DFT results

crystal, system, theory, remark, result
amorphous InGaZnO4, "O atom (bonded to 2 Ga and 1 Zn; 2.74 Å from the defect) at an O vacancy with one H 2.3 Å away (charge -1; as H on metal; the missing O was bonded to 1 In and 2 Ga; the metals nearest to the vacant site are Ga at 1.5 Å, Zn at 1.6 Å, Zn at 2.3 Å, Ga at 2.5 Å and Ga at 3.0 Å)", r2SCAN, "such values missed their lab check; a learned potential made the glass; metals trap two of the electrons, and in HSE06 such forms are almost never as stable as charge +1", ¹⁷O NMR quadrupolar coupling parameter C_Q 4.12 MHz; EFG asymmetry parameter η 0.10
amorphous In-Ga-Zn oxide (In:Ga:Zn = 10:1:1), "O atom (bonded to 2 In and 1 Zn; 3.67 Å from the defect) at interstitial H (charge -1; as a hydroxyl; nearest metals In at 2.6 Å, In at 2.6 Å, In at 2.8 Å, In at 2.9 Å and Zn at 2.9 Å)", LAK on r2SCAN geometries, "such values missed their lab check; a learned potential made the glass; metals trap two of the electrons, and in HSE06 such forms are almost never as stable as charge +1; includes a lasting rearrangement of the glass", ¹⁷O NMR quadrupolar coupling parameter C_Q 2.85 MHz